First-principles data

The band of the Si-O stretch of OH bonded to Si (mixed with the motion of the slab's own bonds; bend of OH bonded to Si; the higher in wavenumber of 2 such; 2 modes per cell) at the reacting site after the step O-SiH2I* + H2O → O-SiH2(OH)* + HI (earlier: SiH2I2 binds at O-H and loses I as HI) on alpha-cristobalite SiO2 (101) surface carrying 4.9 × 10¹⁴ single silanols/cm² (1.6 nm² supercell) was studied in rev-vdW-DF2 (remark: such values missed their lab check in r2SCAN+rVV10; the product may have lower forms), where its intensity-weighted harmonic frequency ΣI_iω_i/ΣI_i equals 925 cm-1.
A Cl–C defect pair (Cl_O–C_Al) in corundum (alumina) (charge 0, C1 symmetry, local vibrational mode: the 2nd highest of 2, an asymmetric O-C-O stretch) was studied in PBEsol at r2SCAN's lattice (remark: its lab check passed, but had no case like this), where its wave number within the harmonic approximation equals 953 cm-1.